First-principles data

compound & space group & theory & result \\
\hline
Cs3Pb2(CO3)3I & C2/m & DFT (r2SCAN) & hole effective mass along the c axis 1.3 m_e; hole effective mass along [010] 2.6 m_e \\
Ca3CdN & Pm-3m & DFT (r2SCAN) & energy separation to the next valence band of the same spin 0.00 eV \\